Calculated properties

DFT-PBEsol run on BaMg2SbBi in #156 (remark: doubtful) finished: one-third of the trace of the high-frequency dielectric tensor = 11.90, directionally averaged long-wavelength refractive index = 3.449
DFT (r2SCAN) run on CsLaSe2O8 in #164 finished: one-third of the trace of the high-frequency dielectric tensor = 2.479, directionally averaged long-wavelength refractive index = 1.575, refractive index difference ne − no = -0.022
DFT (r2SCAN) run on Cs4KCuO2Se in #123 (remark: doubtful) finished: one-third of the trace of the high-frequency dielectric tensor = 3.331, directionally averaged long-wavelength refractive index = 1.825
DFT (r2SCAN) run on KN3 in #166 finished: one-third of the trace of the high-frequency dielectric tensor = 2.141, directionally averaged long-wavelength refractive index = 1.463, refractive index difference ne − no = 0.358 [expt.: KN3 (I4/mcm): electronic permittivity = 2.3, size of the birefringence = 0.14 (at 589 nm, approximate value)]
DFT (r2SCAN) run on AgHgPTe4 in #7 (remark: doubtful) finished: one-third of the trace of the high-frequency dielectric tensor = 13.31, directionally averaged long-wavelength refractive index = 3.648
DFT (r2SCAN) run on RaSrSeTe in #160 finished: one-third of the trace of the high-frequency dielectric tensor = 5.019, directionally averaged long-wavelength refractive index = 2.240, refractive index difference ne − no = 0.010
DFT (LDA) run on reidite (ZrSiO4) in #88, external pressure of 15 GPa finished: one-third of the trace of the high-frequency dielectric tensor = 4.519, directionally averaged long-wavelength refractive index = 2.126, refractive index difference ne − no = -0.004 [expt.: ZrSiO4 (zircon) at ambient pressure: refractive index = 1.923 (at 589 nm, 293 K, birefringent crystal); ZrSiO4 (zircon, I41/amd) at ambient pressure: electronic permittivity = 3.84 (above 10^12 Hz), size of the birefringence = 0.058 (single crystal, at 589 nm)]
r2SCAN+D4 run on Sr3GaPO3 in P63/mmc (remark: doubtful) finished: one-third of the trace of the high-frequency dielectric tensor = 5.065, directionally averaged long-wavelength refractive index = 2.251
DFT-PBEsol run on Mg2SnPbS2Se2 in #8, -2% strain applied along the [001] axis (remark: doubtful) finished: one-third of the trace of the high-frequency dielectric tensor = 11.11, directionally averaged long-wavelength refractive index = 3.334
DFT-PBEsol run on Fr2GeCl4 in I4/mmm (remark: doubtful: two programs disagree under PBEsol) finished: one-third of the trace of the high-frequency dielectric tensor = 4.336, directionally averaged long-wavelength refractive index = 2.082
DFT (r2SCAN) run on LaYO2Te in #107 finished: one-third of the trace of the high-frequency dielectric tensor = 6.298, directionally averaged long-wavelength refractive index = 2.510, refractive index difference ne − no = -0.242
DFT (r2SCAN) run on NaCuC2 in #123, under uniaxial strain of +1% in the [100] direction, other dimensions fixed (remark: doubtful) finished: one-third of the trace of the high-frequency dielectric tensor = 4.505, directionally averaged long-wavelength refractive index = 2.123
DFT (LDA) run on BaSrSbF in #129 (remark: doubtful) finished: one-third of the trace of the high-frequency dielectric tensor = 6.970, directionally averaged long-wavelength refractive index = 2.640
DFT-PBEsol run on YScO3 in #161 finished: one-third of the trace of the high-frequency dielectric tensor = 4.564, directionally averaged long-wavelength refractive index = 2.136, refractive index difference ne − no = -0.068
DFT (r2SCAN) run on PbCd2Se2S in #8 finished: one-third of the trace of the high-frequency dielectric tensor = 6.390, directionally averaged long-wavelength refractive index = 2.528
DFT-PBEsol run on InGaAl3P5 in R3m (remark: doubtful) finished: one-third of the trace of the high-frequency dielectric tensor = 9.236, average lattice thermal conductivity at 300 K = 29.50 W/(m·K), κ_lat ⊥ c at 300 K = 37.60 W/(m·K), κph ∥ c at 300 K = 13.30 W/(m·K), mean phonon thermal conductivity κph at 300 K, excluding phonon-isotope scattering = 29.91 W/(m·K), directionally averaged long-wavelength refractive index = 3.039
DFT (r2SCAN) run on CsMgAuSe2 in #67, constrained to the CsMgAuTe2 lattice finished: one-third of the trace of the high-frequency dielectric tensor = 4.048, directionally averaged long-wavelength refractive index = 2.012
r2SCAN+D4 run on Mg6SeS5 in P-62m finished: one-third of the trace of the high-frequency dielectric tensor = 5.077, directionally averaged long-wavelength refractive index = 2.253, refractive index difference ne − no = 0.003
DFT-PBEsol run on MgCdO2 in #122 (remark: doubtful) finished: one-third of the trace of the high-frequency dielectric tensor = 4.419, average lattice thermal conductivity at 300 K = 12.78 W/(m·K), κ_lat ⊥ c at 300 K = 12.97 W/(m·K), κph ∥ c at 300 K = 12.41 W/(m·K), mean phonon thermal conductivity κph at 300 K, excluding phonon-isotope scattering = 13.31 W/(m·K), directionally averaged long-wavelength refractive index = 2.102
DFT (r2SCAN) run on CsKGeCl6 in #216 finished: one-third of the trace of the high-frequency dielectric tensor = 2.783, directionally averaged long-wavelength refractive index = 1.668, refractive index difference ne − no = 0.000
DFT (LDA) run on Na5Li3O4 in #215 finished: one-third of the trace of the high-frequency dielectric tensor = 2.999, directionally averaged long-wavelength refractive index = 1.732, refractive index difference ne − no = 0.000
DFT-PBEsol run on Ga4Te3Se3 in P1, at 2 GPa (remark: doubtful) finished: one-third of the trace of the high-frequency dielectric tensor = 10.58, directionally averaged long-wavelength refractive index = 3.253
r2SCAN+D3(BJ) run on In2B3N5 in #119, external pressure of 2 GPa (remark: doubtful) finished: one-third of the trace of the high-frequency dielectric tensor = 6.976, directionally averaged long-wavelength refractive index = 2.641
DFT-PBEsol run on Li2Pb2Se3 in #12 (remark: doubtful) finished: one-third of the trace of the high-frequency dielectric tensor = 10.52, directionally averaged long-wavelength refractive index = 3.244
DFT-PBEsol run on NaMgAt3 in #194, external pressure of 3 GPa (remark: doubtful) finished: one-third of the trace of the high-frequency dielectric tensor = 5.353, directionally averaged long-wavelength refractive index = 2.314
r2SCAN+D3(BJ)-ATM run on beta-TaNO in #14 finished: one-third of the trace of the high-frequency dielectric tensor = 7.896, directionally averaged long-wavelength refractive index = 2.810
LDA+U run on orthorhombic perovskite BaTiO3, sheared by +3% between the [010] and [001] axes finished: one-third of the trace of the high-frequency dielectric tensor = 5.498, directionally averaged long-wavelength refractive index = 2.345 [expt.: unstrained BaTiO3 (P4mm): electronic permittivity = 5.8 (from n squared); unstrained BaTiO3 (orthorhombic, Amm2): refractive index = 2.395 (at 589 nm, least principal value)]
DFT-PBEsol run on Ba2Sr2AsSbCl2 in P2/m (remark: doubtful) finished: one-third of the trace of the high-frequency dielectric tensor = 6.697, directionally averaged long-wavelength refractive index = 2.588
AK13 run on BiVO4 in #5 finished: one-third of the trace of the high-frequency dielectric tensor = 4.300, directionally averaged long-wavelength refractive index = 2.074 [expt.: BiVO4 (phase not stated): refractive index = 2.45 (single crystal, at 670 nm, mean refractive index)]
DFT-PBEsol run on FrK2I2Br in Cm finished: one-third of the trace of the high-frequency dielectric tensor = 2.914, directionally averaged long-wavelength refractive index = 1.707
DFT-PBEsol run on LiCa2NS in P4/mmm (remark: doubtful) finished: one-third of the trace of the high-frequency dielectric tensor = 6.223, directionally averaged long-wavelength refractive index = 2.495
DFT-PBEsol run on Na2La4Ta2S11O in P1, at 4.5 GPa (remark: doubtful) finished: one-third of the trace of the high-frequency dielectric tensor = 9.014, directionally averaged long-wavelength refractive index = 3.002